DFT results

crystal, space group, theory, result
K3Ce2YS6, C2/m, r2SCAN+rVV10, m_e* (⊥ ab) 1.1 m_e; m_e* along a 1.5 m_e; m_e*[010] 1.5 m_e
MnFeAlSi (manganese iron aluminum silicide), Pmmm, r2SCAN, mean Bader effective charge Q_B of Mn 0.01 e; mean Bader effective charge Q_B of Fe -0.48 e; mean Bader effective charge Q_B of Al 1.79 e; mean Bader effective charge Q_B of Si -1.33 e
KAgGeF6, P312, r2SCAN, mean atomic volume 17 Å3/atom
intermetallic Y2PdZn5, Cmcm, r2SCAN, "ε″ (interband, 0.5 eV) 99; ε″ (interband, 0.75 eV) 81; ε″ (interband, 1 eV) 56; ε″ (interband, 1.25 eV) 43; ε″ (interband, 1.5 eV) 27; ε″ (interband, 2 eV) 12"
intermetallic Zr3CoZn, C2/m, r2SCAN, Zr 4d projected DOS at the Fermi level (states/eV per Zr atom) 1.22; Co 3d projected DOS at the Fermi level (states/eV per Co atom) 0.79; Zn 3d projected DOS at the Fermi level (states/eV per Zn atom) 0.024
AmB4O7, Pmn21, r2SCAN, m_e* along a 0.83 m_e; electron effective mass along [001] 0.92 m_e; m_e*[010] 1.5 m_e
intermetallic MnPtGa, P-6m2, r2SCAN, ⟨ε_2^inter⟩ (800–2500 nm) 20
MoSCl3, C2/c, HSE06, calculated band gap 2.8 eV